First-principles data

At the HSE06 on r2SCAN+rVV10 geometries level, an antiparallel HfSe$_2$ homobilayer with the stacking sequence AbC AcB (sites labeled bottom to top, uppercase for anions, external vertical electric field D/ε0, upward taken as positive, frozen geometry) (remark: not checked against measurements) shows an out-of-plane electronic polarisability per unit area over ε_0 (gradient of the potential step against field) of 10.18 angstrom.

At the LDA level, a bilayer of α-In2Se3-type In2S3 (fourfold side up) on α-In2Se3-type In2S3 (fourfold side down) in AbBcA BaCcB stacking (sites lettered from the bottom, anions in capitals, in an applied vertical field D/ε0, positive upward, atoms held fixed) (remark: not checked against measurements) shows an out-of-plane electronic polarisability per unit area over ε_0 (gradient of the potential step against field) of 15.78 angstrom.

According to LDA, parallel bilayer InSe with AbbA BccB stacking (sites labeled bottom to top, uppercase for anions, external vertical electric field D/ε0, upward taken as positive, frozen geometry) (remark: not checked against measurements) has an out-of-plane electronic polarisability per unit area over ε_0 (gradient of the potential step against field) of 14.53 angstrom.

At the r2SCAN+rVV10 level, a parallel vdW bilayer with the lower WSe$_2$ layer on AbA sites and the upper MoSe$_2$ layer on BcB sites (stacking labeled bottom to top, anions in uppercase, strained to a common lattice constant, applied out-of-plane field D/ε0, positive upward, fixed atomic positions) (remark: not checked against measurements) shows an out-of-plane electronic polarisability per unit area over ε_0 (gradient of the potential step against field) of 11.10 angstrom.

At the LDA level, a 3-monolayer WS$_2$ film with AbA–BcB–CaC stacking order (sites labeled bottom to top, uppercase for anions, external vertical electric field D/ε0, upward taken as positive, frozen geometry) (remark: not checked against measurements) shows an out-of-plane electronic polarisability per unit area over ε_0 (gradient of the potential step against field) of 15.52 angstrom.

According to rev-vdW-DF2, a 3-layer stack of BN in Ab Ca Ab stacking (sites labeled bottom to top, uppercase for anions, external vertical electric field D/ε0, upward taken as positive, frozen geometry) (remark: not checked against measurements) has an out-of-plane electronic polarisability per unit area over ε_0 (gradient of the potential step against field) of 6.29 angstrom.

According to HSE06 on r2SCAN+rVV10 geometries, an α-In2Se3-type monolayer of Ga2Se3 in its polar form (the polar form is taken with its fourfold metal below and sixfold above, in an applied vertical field D/ε0, positive upward, atoms held fixed) (remark: not checked against measurements) has an out-of-plane electronic polarisability per unit area over ε_0 (gradient of the potential step against field) of 8.03 angstrom.

At the HSE06 on r2SCAN+rVV10 geometries level, the AbA-CaC-AbA polytype of 3-layer MoS$_2$ (sites labeled bottom to top, uppercase for anions, external vertical electric field D/ε0, upward taken as positive, frozen geometry) (remark: not checked against measurements) shows an out-of-plane electronic polarisability per unit area over ε_0 (gradient of the potential step against field) of 15.21 angstrom.

According to LDA, a 3-layer stack of WSe2 in AbA BcB AbA stacking (sites lettered from the bottom, anions in capitals, in an applied vertical field D/ε0, positive upward, atoms held fixed) (remark: not checked against measurements) has an out-of-plane electronic polarisability per unit area over ε_0 (gradient of the potential step against field) of 16.86 angstrom.

According to r2SCAN+rVV10, 3-layer H-phase MoTe$_2$ with the stacking sequence AbA-CaC-AbA (sites labeled bottom to top, uppercase for anions, external vertical electric field D/ε0, upward taken as positive, frozen geometry) (remark: not checked against measurements) has an out-of-plane electronic polarisability per unit area over ε_0 (gradient of the potential step against field) of 18.88 angstrom.

At the rev-vdW-DF2 level, a parallel bilayer of WS2 on MoS2 in AbA CaC stacking (sites lettered from the bottom, anions in capitals, strained to a common lattice, in an applied vertical field D/ε0, positive upward, atoms held fixed) (remark: not checked against measurements) shows an out-of-plane electronic polarisability per unit area over ε_0 (gradient of the potential step against field) of 10.41 angstrom.

At the HSE06 on r2SCAN+rVV10 geometries level, a parallel bilayer of WSi2N4 in AbBcBbA BcCaCcB stacking (sites lettered from the bottom, anions in capitals, in an applied vertical field D/ε0, positive upward, atoms held fixed) (remark: not checked against measurements) shows an out-of-plane electronic polarisability per unit area over ε_0 (gradient of the potential step against field) of 15.15 angstrom.

According to rev-vdW-DF2, a 2 QL α-In$_2$Se$_3$ film (AcBbA BcCaB from bottom to top, four-coordinate sides face to face) (sites labeled bottom to top, uppercase for anions, external vertical electric field D/ε0, upward taken as positive, frozen geometry) (remark: not checked against measurements) has an out-of-plane electronic polarisability per unit area over ε_0 (gradient of the potential step against field) of 17.34 angstrom.